Computed values

Formula  Symmetry  Case  Functional  Remark  Result
Cr3Si-type PtMo3  -  external pressure of 10 GPa  DFT-PBEsol  -  density of states within about 0.2 eV of the Fermi level 0.963 states/eV per atom
distorted 1T-niobium ditelluride  -  biaxially strained by +4.5% in the (010) plane  WC  -  density of states within about 0.2 eV of the Fermi level 0.472 states/eV per atom
kotulskite (PdTe)  P63/mmc  +1.12% shear strain between [0001] and [1-100]  DFT-r2SCAN  -  density of states within about 0.2 eV of the Fermi level 0.503 states/eV per atom; mean Fermi velocity 5.904 10⁵ m/s; energy relative to the unstrained cell 0.143 meV/atom; shear stress 0.185 GPa
TiCoSi  F-43m  -  DFT-PBEsol  -  density of states within about 0.2 eV of the Fermi level 1.883 states/eV per atom; mean Fermi velocity 1.505 10⁵ m/s; shear modulus (Hill average) 52.46 GPa; Young's modulus (Hill average) 143.0 GPa; elastic constant C11 260.3 GPa; elastic constant C12 130.4 GPa
MoCr2Ge  Ama2  at 9 GPa  DFT-PBEsol  -  density of states within about 0.2 eV of the Fermi level 0.680 states/eV per atom
Pd3SeS3Te2  P3m1  -  r2SCAN+D3(BJ)  -  density of states within about 0.2 eV of the Fermi level 0.443 states/eV per atom
tetragonal Zn4Co3Fe  P4/mmm, #123  -  DFT-r2SCAN  -  density of states within about 0.2 eV of the Fermi level 0.413 states/eV per atom; spin polarisation near the Fermi level -19.15 %; largest spin moment on one atom 2.726 μB
LaPdGeN  P4/nmm  -  vdW-DF3-opt2  -  density of states within about 0.2 eV of the Fermi level 0.394 states/eV per atom
orthorhombic Ir2Nb3Zr3  Pmm2, #25  +3.38% [100]/[001] shear strain  DFT-PBEsol  -  density of states within about 0.2 eV of the Fermi level 0.814 states/eV per atom; energy relative to the unstrained cell 3.167 meV/atom; shear stress 1.684 GPa
Ti2GaC MAX phase  P63/mmc  -2.4% uniaxial strain along [0001]  DFT (LDA)  -  density of states within about 0.2 eV of the Fermi level 0.358 states/eV per atom
MoWCo3  Cc  -  DFT-PBEsol  -  density of states within about 0.2 eV of the Fermi level 0.940 states/eV per atom
monoclinic TiMoSe4  C2/m, #12  lattice fixed to that of HfTiSe4  SCAN+rVV10  -  density of states within about 0.2 eV of the Fermi level 0.325 states/eV per atom; spin polarisation near the Fermi level 90.89 %; largest spin moment on one atom 1.875 μB
Zr4WMn5  P4/mmm  on the lattice of Ti4WMn5  DFT-r2SCAN  -  density of states within about 0.2 eV of the Fermi level 0.629 states/eV per atom; spin polarisation near the Fermi level -42.05 %; shear modulus (Hill average) 98.78 GPa; Young's modulus (Hill average) 265.8 GPa; elastic constant C11 494.7 GPa; elastic constant C12 194.3 GPa
tetragonal AuHf3  P4/mmm, #123  -  r2SCAN+rVV10  -  density of states within about 0.2 eV of the Fermi level 0.768 states/eV per atom; mean Fermi velocity 2.774 10⁵ m/s
rhombohedral Pd2LaMg  R-3m, #166  -  DFT (LDA)  -  density of states within about 0.2 eV of the Fermi level 0.469 states/eV per atom; mean Fermi velocity 5.125 10⁵ m/s
monoclinic CuAg6  C2/m, #12  +5.4% [100]/[010] shear strain  vdW-DF2  doubtful  density of states within about 0.2 eV of the Fermi level 0.251 states/eV per atom
hexagonal PdCaP  P63/mmc, #194  biaxially strained by +1% in the (10-10) plane  rMS-RPBEl  -  density of states within about 0.2 eV of the Fermi level 0.543 states/eV per atom; energy relative to the unstrained cell 1.721 meV/atom; mean in-plane stress, positive in tension 1.339 GPa
monoclinic NiHfSi3  P2/m, #10  (100) biaxial strain, ε_∥ = +1.6%, ε_⊥ = 0  vdW-DF-cx  -  density of states within about 0.2 eV of the Fermi level 0.199 states/eV per atom
tetragonal Tl2AsBi  I-42d, #122  lattice fixed to that of In2AsBi  DFT (LDA)  -  density of states within about 0.2 eV of the Fermi level 0.154 states/eV per atom
tetragonal VNiGe  I4/mmm, #139  lattice fixed to that of TiVGe  WC  -  density of states within about 0.2 eV of the Fermi level 1.029 states/eV per atom
MnFe4Co4Ni  P4mm  +3% uniaxial strain along [110], other dimensions held  GAM  -  density of states within about 0.2 eV of the Fermi level 1.026 states/eV per atom; spin polarisation near the Fermi level -67.52 %; largest spin moment on one atom 3.185 μB
monoclinic SnFe5  C2/m, #12  non-spin-polarized  DFT-PBEsol  -  density of states within about 0.2 eV of the Fermi level 1.571 states/eV per atom; energy relative to the ferromagnetic start 176.8 meV per Fe atom
orthorhombic V3CP  Cmcm, #63  -  DFT-r2SCAN  -  density of states within about 0.2 eV of the Fermi level 0.689 states/eV per atom
orthorhombic palladium monosilicide  -  external pressure of 3 GPa  OFR2  -  density of states within about 0.2 eV of the Fermi level 0.235 states/eV per atom
orthorhombic WMoHfN3  Imm2, #44  external pressure of 2.5 GPa  DFT-PBEsol  -  density of states within about 0.2 eV of the Fermi level 0.488 states/eV per atom
cubic TiKCs2F6  Fm-3m, #225  biaxially strained by -1.5% in the (111) plane  DFT-PBEsol  doubtful: the cells may be in different spin or electronic states, so their differences needn't come from the stated change  density of states within about 0.2 eV of the Fermi level 0.715 states/eV per atom; energy relative to the unstrained cell 0.633 meV/atom
trigonal TaMoTiC3  P3m1, #156  external pressure of 8 GPa  MS2  -  density of states within about 0.2 eV of the Fermi level 0.383 states/eV per atom
tetragonal InAuSc2  P4/mmm, #123  -  optB88-vdW  -  density of states within about 0.2 eV of the Fermi level 0.778 states/eV per atom; mean Fermi velocity 3.397 10⁵ m/s
tetragonal Cu7W  I4/mmm, #139  -  DFT-r2SCAN  -  density of states within about 0.2 eV of the Fermi level 0.369 states/eV per atom
orthorhombic SnHgPb2S4  Pmm2, #25  -  DFT-r2SCAN  -  density of states within about 0.2 eV of the Fermi level 0.107 states/eV per atom
trigonal Mo2HfSe2Te4  P3m1, #156  lattice fixed to that of TiMo2Se2Te4  DFT-HSE06  -  density of states within about 0.2 eV of the Fermi level 0.124 states/eV per atom
cubic Hf4BP3  Pm-3m, #221  external pressure of 6 GPa  LDA (VWN)  -  density of states within about 0.2 eV of the Fermi level 0.356 states/eV per atom